Simulation summary

formula	system	theory	remark	ΔG‡ at 25 °C (maximum rise in G from the reactants or any prior minimum) [kJ/mol]	base-10 logarithm of the per-bond Eyring rate in s⁻¹ at 25 °C and an etchant concentration of 1 mol L⁻¹
cleavage of the Sc–N bond by aqueous F⁻ in the Sc(OH)F(H2O)-NHSc(OH)2(H2O) cluster model of ScN	3 additional explicit waters, etchant concentration 1 mol/L, via initial coordination of the entering group to the metal	PBE0-D3(BJ)/SMD//B3LYP-D4	this method missed its lab check; the metal has fewer neighbors than in many solids, so may react far more easily than its film; the metal may hold too few waters; ωB97M-V's barriers on metals are below measured ones; forms with a further bridge, which can be much lower, were left out	51.2	3.8